Computed values

bare W(110), ordered monolayer of the sulfonic acid C4H10O3S (R-SO3H → RSO3* + ½ H2, R = butyl), 4.72 molecules per nm², 1 per cell
functional: r2SCAN+rVV10 on rev-vdW-DF2 geometries
remark: this kind of calculation missed its lab check; such changes were mostly too negative
Φ<sub>coated</sub> − Φ<sub>uncoated</sub>: -3.58 eV

clean monoclinic HfO<sub>2</sub>(001), ordered monolayer of the phosphonic acid C12H11O3P (R-PO(OH)2 → RPO3H* + H*, R = biphenyl-4-yl, H* on a surface anion), grafting density 3.79 molecules/nm², 2 per simulation cell
functional: optB88-vdW on rev-vdW-DF2 geometries
remark: this kind of calculation missed its lab check; such changes were mostly too negative; includes a rearrangement of the surface
work function change upon coating (vacuum level shift, no band bending): -1.90 eV

Cu(111) (clean surface), ordered monolayer of the thiol C6HF5S (R-SH → RS* + ½ H2, R = pentafluorophenyl), grafting density 2.6 molecules/nm², 1 per simulation cell
functional: r2SCAN+rVV10 on rev-vdW-DF2 geometries
remark: this kind of calculation missed its lab check; without the metal adatoms that real thiolates bind; such changes were mostly too negative
Φ<sub>coated</sub> − Φ<sub>uncoated</sub>: 0.07 eV

Mo(110) (clean surface), ordered monolayer of the alcohol C18H38O (R-OH → RO* + ½ H2, R = octadecyl), grafting density 4.77 molecules/nm², 1 per simulation cell
functional: r2SCAN+rVV10 on rev-vdW-DF2 geometries
remark: this kind of calculation missed its lab check; such changes were mostly too negative
Φ<sub>coated</sub> − Φ<sub>uncoated</sub>: -2.21 eV

uncoated TiN(100) substrate, ordered monolayer of the carboxylic acid C5H10O2 (R-COOH → RCOO* + ½ H2, R = butyl), grafting density 3.2 molecules/nm², 2 per simulation cell
functional: BEEF-vdW on rev-vdW-DF2 geometries
remark: this kind of calculation missed its lab check; such changes were mostly too negative
Φ<sub>coated</sub> − Φ<sub>uncoated</sub>: 0.31 eV

hydroxylated α-Al<sub>2</sub>O<sub>3</sub>(0001) surface with 15.3 bridging OH groups per nm², ordered monolayer of the silanetriol C12H12O3Si (O-H* + R-Si(OH)3 → O-Si(OH)2R* + H2O, R = biphenyl-4-yl), grafting density 3.41 molecules/nm², 2 per simulation cell
functional: r2SCAN+rVV10 on rev-vdW-DF2 geometries
remark: this kind of calculation missed its lab check; such changes were mostly too negative; the silanes aren't cross-linked
work function change upon coating (vacuum level shift, no band bending): 0.58 eV

clean (101) facet of anatase-phase TiO<sub>2</sub>, ordered monolayer of the carboxylic acid C5H10O2 (R-COOH → RCOO* + H*, R = butyl, H* on a surface anion), grafting density 5.17 molecules/nm², 2 per simulation cell
functional: optB88-vdW on rev-vdW-DF2 geometries
remark: this kind of calculation missed its lab check; such changes were mostly too negative; protons moved, so the layer isn't quite the equation's product
work function change upon coating (vacuum level shift, no band bending): -1.55 eV

Co(0001) (clean surface), ordered monolayer of the alcohol C8H18O (R-OH → RO* + ½ H2, R = octyl), grafting density 3.81 molecules/nm², 1 per simulation cell
functional: BEEF-vdW on rev-vdW-DF2 geometries
remark: this kind of calculation missed its lab check; such changes were mostly too negative
Φ<sub>coated</sub> − Φ<sub>uncoated</sub>: -1.69 eV

hydroxylated α-quartz SiO<sub>2</sub>(0001) (9.7 geminal silanols/nm²), ordered monolayer of the silanetriol C12H25F3O3Si (O-H* + R-Si(OH)3 → O-Si(OH)2R* + H2O, R = 12,12,12-trifluorododecyl), grafting density 3.25 molecules/nm², 2 per simulation cell
functional: BEEF-vdW on rev-vdW-DF2 geometries
remark: this kind of calculation missed its lab check; such changes were mostly too negative; the silanes aren't cross-linked
work function change upon coating (vacuum level shift, no band bending): 1.32 eV

4H-SiC(0001), with one OH on each top Si atom, ordered monolayer of the silanetriol C12H28O3Si (O-H* + R-Si(OH)3 → O-Si(OH)2R* + H2O, R = dodecyl), 4.88 molecules per nm², 2 per cell
functional: rev-vdW-DF2
remark: this kind of calculation missed its lab check; on the hexagonally stacked one of this polytype's two terraces; such changes were mostly too negative; the silanes aren't cross-linked
work function change upon coating (vacuum level shift, no band bending): -0.05 eV

Ni(111) (clean surface), ordered monolayer of the thiol C4H10S (R-SH → RS* + ½ H2, R = butyl), grafting density 5.5 molecules/nm², 2 per simulation cell
functional: BEEF-vdW on rev-vdW-DF2 geometries
remark: this kind of calculation missed its lab check; such changes were mostly too negative
Φ<sub>coated</sub> − Φ<sub>uncoated</sub>: -1.59 eV

Ru(0001) (clean surface), ordered monolayer of the sulfonic acid C12H26O3S (R-SO3H → RSO3* + ½ H2, R = dodecyl), grafting density 3.97 molecules/nm², 1 per simulation cell
functional: r2SCAN+rVV10 on rev-vdW-DF2 geometries
remark: this kind of calculation missed its lab check; such changes were mostly too negative
Φ<sub>coated</sub> − Φ<sub>uncoated</sub>: -2.87 eV

clean monoclinic WO<sub>3</sub>(001), ordered monolayer of the phosphonic acid C12H27O3P (R-PO(OH)2 → RPO3H* + H*, R = dodecyl, H* on a surface anion), grafting density 3.69 molecules/nm², 2 per simulation cell
functional: BEEF-vdW on rev-vdW-DF2 geometries
remark: this kind of calculation missed its lab check; such changes were mostly too negative; protons moved, so the layer isn't quite the equation's product
work function change upon coating (vacuum level shift, no band bending): -2.03 eV

Ge(100)-(2×1), with one H on each dimer atom, ordered monolayer of the alkyne C6H10 (Ge-H* + R-C≡CH → Ge-CH=CHR*, R = butyl), 3.13 molecules per nm², 1 per cell
functional: rev-vdW-DF2
remark: this kind of calculation missed its lab check; such changes were mostly too negative
work function change upon coating (vacuum level shift, no band bending): -0.80 eV

clean monoclinic ZrO<sub>2</sub>(-111), ordered monolayer of the phosphonic acid C12H27O3P (R-PO(OH)2 → RPO3H* + H*, R = dodecyl, H* on a surface anion), grafting density 4.51 molecules/nm², 2 per simulation cell
functional: rev-vdW-DF2
remark: this kind of calculation missed its lab check; such changes were mostly too negative; a proton has passed between the heads, so the equation gives their average form
work function change upon coating (vacuum level shift, no band bending): -1.06 eV

Rh(111) (clean surface), ordered monolayer of the thiol C4H10S (R-SH → RS* + ½ H2, R = butyl), grafting density 4.02 molecules/nm², 1 per simulation cell
functional: BEEF-vdW on rev-vdW-DF2 geometries
remark: this kind of calculation missed its lab check; such changes were mostly too negative
Φ<sub>coated</sub> − Φ<sub>uncoated</sub>: -1.44 eV